{"compound": "4H-SiC", "space_group": "#186", "system": "F on the C site paired with Al on the Si site, 4H polytype, charge +1, spin 1/2, on the hexagonal site of Si and the quasi-cubic site of C, about Cs symmetry, nucleus: Si with 4 C at 1.87 to 1.89 Å, 3.08 Å from the atom with the most spin", "method": "PBEsol on HSE06 geometries", "remark": "this charge is never the stable one; the isotropic part lacks core polarization", "isotropic ²⁹Si hyperfine parameter A_iso [MHz]": -25.7, "anisotropic HF interaction constant b for ²⁹Si (defined by A∥ = a + 2b) [MHz]": -0.56}
{"compound": "diamond cubic Si", "space_group": "#227", "system": "Li interstitial paired with substitutional Au, charge 0, spin 1, about C3v symmetry, nucleus: Si with 4 Si at 2.33 to 2.36 Å, 3.8 Å from the atom with the most spin, mean of 3 alike", "method": "DFT-HSE06", "remark": "the ground state is unsure; the isotropic part lacks core polarization", "isotropic ²⁹Si hyperfine parameter A_iso [MHz]": -7.66, "anisotropic HF interaction constant b for ²⁹Si (defined by A∥ = a + 2b) [MHz]": -1.70}